Computed values

Formula & Symmetry & Theory & Remark & Bulk modulus K [GPa] & experiment \\
\hline
B1 InN & - & SevenNet-l3i5 (machine-learned potential) & - & 154 & bulk modulus = 170 GPa (rocksalt) \\
Ni$_{4}$In$_{3}$Si$_{3}$ & Pm, #6 & SevenNet-0 (machine-learned potential) & doubtful: it relaxed to a cell whose proportions differ from the given one's by over 8% & 66 & - \\